Simulation summary

hexagonal NaICl2 in No. 194 | HSE06 | formation energy -1.1 eV/atom
tetragonal Li2BaZrO4 in No. 121 | r²SCAN | formation energy -2.9 eV/atom
cubic CsRbKSb in No. 216 | r²SCAN | formation energy -0.5 eV/atom
tetragonal NiCuGa2 in No. 119 | LDA | formation energy -0.2 eV/atom
Pd2InHf in P4/mmm | MACE-MPA-0 (machine-learned potential) | formation energy -0.7 eV/atom
tetragonal K2MgSiS4 in No. 121 | TM | formation energy -1.3 eV/atom
SrSc2S4 in I422 | PET-MAD-S 1.6+D3(BJ) (machine-learned potential) | formation energy -2.1 eV/atom
cubic GaAg3 in No. 221 | RPA@r2SCAN | formation energy 0.0 eV/atom
tetragonal Mg2ScPd3 in No. 123 | BEEF-vdW | formation energy -0.8 eV/atom
rhombohedral CaGeF6 in No. 166 | RPA@r2SCAN | formation energy -3.2 eV/atom
trigonal Hf2Ru in No. 164 | PBEsol | formation energy -0.3 eV/atom
tetragonal IrCuZn4 in No. 123 | PET-OMAD-S (machine-learned potential) | formation energy 0.1 eV/atom
trigonal Ta3Zr2CN4 in No. 156 | PBEsol | formation energy -1.2 eV/atom
monoclinic Cs2SrPb2Se4 in No. 12 | r2SCAN+rVV10 | formation energy -1.3 eV/atom
orthorhombic Mg2ZnCu2O5 in No. 44 | r²SCAN | formation energy -1.6 eV/atom
tetragonal CuAuHgSiSe4 in No. 82 | HSE06 | formation energy -0.3 eV/atom